First-principles data

Ge on W's site in amorphous W36Si14N50, mean over sites / PBEsol on r²SCAN geometries (remark: not checked against measurements; a learned potential made the glass; some hops end in hardly any well; only 1 site gave a value; sites were chosen for an easy hop of the host's atom) / activation energy offset from tungsten self-diffusion by vacancy hopping (migration energy difference minus vacancy binding energy) -1.20 eV